Computed values

formula & symmetry & system & method & result & observed \\
\hline
MgZnO2 & P3m1 & Sb substituting for Mg (site 1 of 3), 1 in 9 & LDA & unit cell dimension a 3.265 Å; c 15.44 Å; mean dopant–neighbour distance over the 4 closest atoms 2.190 Å; volume change per atom 3.583 % & - \\
B2 MgSc & Pm-3m & - & PBEsol & unit cell dimension a 3.563 Å; mass per unit volume 2.542 g/cc; nearest-neighbor distance averaged over all atoms 3.086 Å; closest atom–atom distance 3.086 Å & a = 3.597 Å (CsCl type, 298 K) \\
TaNbSi$_{2}$ & Pmm2, No. 25 & substitutional As on the Si site ($\mathrm{As_{Si}}$) (next to 2 Nb, 6 Si and 4 Ta), 25% As & PBEsol & unit cell dimension a 3.261 Å; unit-cell edge length b 3.804 Å; c 5.192 Å; mean dopant–neighbour distance over the 12 closest atoms 2.883 Å; volume change per atom 3.010 % & - \\
GaInPAs & P3m1, No. 156 & substitutional Pb on the In site ($\mathrm{Pb_{In}}$) (next to 3 As and 1 P), 1 in 8 & PBEsol & unit cell dimension a 4.078 Å; c 13.51 Å; mean dopant–neighbour distance over the 4 closest atoms 2.681 Å; volume change per atom 1.191 % & - \\
NaLiY2O4 & P21 & - & PBEsol & unit cell dimension a 6.038 Å; unit-cell edge length b 6.353 Å; c 6.060 Å & - \\
AlB2-type TiB2 & P6/mmm & V substituting for Ti, 1 in 8 & r²SCAN & unit cell dimension a 3.019 Å; c 3.196 Å; mean dopant–neighbour distance over the 12 closest atoms 2.354 Å; volume change per atom -1.191 % & - \\
TaC & - & (11$\bar{2}$0)-oriented film, about 8 Å thick & PBE & unit cell dimension a 2.878 Å; unit-cell edge length b 5.291 Å; nearest-neighbor distance averaged over all atoms 2.155 Å; height difference Δz between the highest and lowest atoms 5.852 Å & - \\
GeSiO$_{4}$ & I$\bar{4}$, No. 82 & under -2% of biaxial strain in the (001) plane & PBEsol & unit cell dimension a 4.874 Å; c 7.565 Å & - \\
HfZrNbS6 & Cm & P substituting for S (next to 1 Nb and 2 Zr), 8.33% P & PBE+D3(BJ) & unit cell dimension a 12.87 Å; unit-cell edge length b 3.512 Å; c 8.344 Å; mean dopant–neighbour distance over the 3 closest atoms 2.521 Å; volume change per atom -0.133 % & - \\
CoNiSi4 & R-3m & Mn substituting for Ni, 1 in 4 & PBEsol & unit cell dimension a 3.776 Å; c 18.51 Å; mean dopant–neighbour distance over the 8 closest atoms 2.305 Å; volume change per atom 0.357 % & - \\
Ni2GaSb & Pmn21 & - & PBEsol & unit cell dimension a 3.632 Å; unit-cell edge length b 5.541 Å; c 5.866 Å; mass per unit volume 8.689 g/cc; nearest-neighbor distance averaged over all atoms 2.419 Å; closest atom–atom distance 2.381 Å & - \\
ZrW$_{3}$S$_{8}$ & P$\bar{6}$m2, No. 187 & - & PBE+D3(BJ) & unit cell dimension a 3.239 Å; c 24.18 Å & - \\
CsCl-type CoHf & - & - & PBE & unit cell dimension a 3.161 Å; mass per unit volume 12.48 g/cc; nearest-neighbor distance averaged over all atoms 2.738 Å; closest atom–atom distance 2.738 Å & a = 3.164 Å (CsCl type) \\
TiSSe & P3m1 & - & PBE+D3(BJ) & unit cell dimension a 3.418 Å; c 5.744 Å; mass per unit volume 4.541 g/cc; nearest-neighbor distance averaged over all atoms 2.449 Å; average layer-to-layer distance 5.744 Å & - \\
α-SnO & P4/nmm & Sb substituting for Sn, under +0.5% of biaxial strain in the (001) plane, 12.5% Sb & PBE+D3(BJ) & unit cell dimension a 3.857 Å; c 4.597 Å; mean dopant–neighbour distance over the 4 closest atoms 2.143 Å; volume change per atom -2.620 % & - \\
Pt$_{2}$GeSi & P2$_{1}$/m, No. 11 & - & PBE & unit cell dimension a 5.736 Å; unit-cell edge length b 3.682 Å; c 6.120 Å; mass per unit volume 12.61 g/cc; nearest-neighbor distance averaged over all atoms 2.463 Å; lattice angle β of the conventional cell 90.29 degrees & - \\